DFT results

Calculations on the reaction Rh(MeCp)(chd)* → Rh(chd)* + (MeCp)* on Rh(111) precovered with 10.2 H per nm² (1.57 nm² cell, chd: 1,3-cyclohexadiene) with harmonic transition-state theory on optB88-vdW//rev-vdW-DF2 (remark: the same calculation in rev-vdW-DF2 missed its lab check on clean surfaces' barriers; the path may rise further; any barrier to entering the layer is left out; only an estimate, as no saddle converged; may be too fast, as any rise to the separated fragments isn't counted) yield a base-10 logarithm of the reaction probability per incident gas molecule at 300 °C, if not blocked by the layer of 0.0. Calculations on H2* on Al-terminated Ni2Al3(10-11) with rev-vdW-DF2 yield a zero-point energy change on adsorption (ΔZPE) of 0.03 eV, an adsorbate net charge from Bader charge analysis of -0.02 e, an adsorption-induced work function change at a coverage of one adsorbate per 1.21 nm² of -0.03 eV and an ω_max of the adsorbate (harmonic) of 4255 1/cm. With r2SCAN on r2SCAN+rVV10 geometries, we obtain for the reaction Si-C + HBr → Si-Br + H-C of one molecule with one Si-C bond in hydrogenated amorphous silicon carbide (SiC:H) with 42% H (modelled as Si40C44H60) (at the bond with the lowest transition state found) (remark: barely checked against measurements; the glass is a bond-switching model; probably about 0.2 eV too low, to judge by coupled cluster on molecules; counts from a state in which the molecule or bond has already parted; the molecule is no longer intact at the start) a transition-state energy above the molecule's lowest state beside the bond of 0.51 eV. Calculations on Pd_3/F-TiN(111) (full F layer on the next N sites) (no chemical reaction with the support) with RPBE (remark: the same calculation in r2SCAN+rVV10 missed its lab check; rests on an intact structure that is metastable against reacting with the surface; an idealized termination) yield an E(heaped or upright) − E(flat-lying) of 0.01 eV. With r2SCAN+rVV10, we obtain for polar orthorhombic (Pca21) HfO2 with Ca on 6.25% of the cation sites and Ta on 12.5% of the cation sites (stress-free, one quasi-random Hf26Ta4Ca2O64 cell) (remark: the atoms moved further after the cell was relaxed, which leaves some stress) a V/N_cation of 33.20 Å^3 and an average polar distortion amplitude per anion, measured from the fluorite positions of 0.282 Å. With ωB97X-D3(BJ), we obtain for the gas-phase addition reaction of CrO2Cl2 with N2H4 giving CrO(NH2NH)(OH)Cl2 (remark: spin-contaminated; hybrids probably favor this open-shell state too much) an entropy of reaction at 298 K and 1 bar of -156.1 J/(mol K) and a change in zero-point energy on reaction of 0.6 kJ mol⁻¹. Calculations on Zn2SnO4 (P4122):Si_Zn 6.25%, 1.5×10²¹ cm⁻³ (neutral dopant in a periodic supercell, site coordinated by 4 O, undoped r2SCAN lattice parameters, site symmetry 2, without SOC) with r2SCAN meta-GGA (remark: not checked against measurements; another form is close in energy, and other methods may prefer it) yield an energy shift upon doping of the lowest component of the split valence band maximum of -0.526 eV, a SW of the lowest VBM sublevel of 11 %, a doping shift ΔEv of the second-lowest-energy component of the split VB edge of 0.019 eV and a VBM spectral weight (second split component from the bottom) of 67 %. With PBE0-D3(BJ)//ωB97X-D3(BJ), we obtain for the gas-phase protolysis Ti(N(CH3)2)3Cp + HCOOH → Ti(N(CH3)2)3(HCOO) + CpH (remark: the same calculation in ωB97M-V missed its lab check on activation energies; part of the path wasn't followed, so the barrier may be higher) an enthalpy of activation at 298 K (singlet pathway, from separated reactants) of 61.3 kJ mol⁻¹. With ωB97M-V/SMD//B3LYP-D4, we obtain for the fourth transition state in the aqueous cleavage of the Ge-O bond of GeF3-OSi(OH)3 (a cluster model of a silicate of Ge) by HCl (3 further explicit waters, etchant at 1 mol/L, its parts already together, associative path; at this point: H transfer) a Ge-O WBO (bond to leaving group) of 0.30, a q_IAO(central Ge) of 1.69 e and a partial charge on the leaving oxygen from intrinsic atomic orbital analysis of -0.81 e. Calculations on O vacancy with added F near the amorphous Al2O3/amorphous SiO2 interface (2.6 Å from interface 1 on the amorphous Al2O3 side) with HISS (remark: one site in one model; a nearby site is lower; a lower state of another sort isn't counted; a lower structure may be missing; not checked against measurements) yield a binding energy Eb referenced to an isolated F atom, positive for a bound state, for the Fermi level at the valence band maximum of amorphous Al2O3 of 3.27 eV and a binding energy of F relative to a free F atom (positive if bound), Fermi level at midgap of amorphous Al2O3 of 6.52 eV. With RPBE at r2SCAN's lattice, we obtain for interstitial F in bixbyite In2O3 in Ia-3 (charge 0, C1 symmetry, local vibrational mode: the highest of 2, mostly of atoms other than the defect's F) (remark: its lab check passed, but had no case like this) a harmonic frequency of 664 1/cm. Calculations on a Sn_B center in hexagonal niobium diboride in P6/mmm with r2SCAN meta-GGA (remark: not checked against measurements; the ideal crystal is unstable in this method) yield a solution energy of Sn relative to bulk Sn and bulk B of 8.45 eV.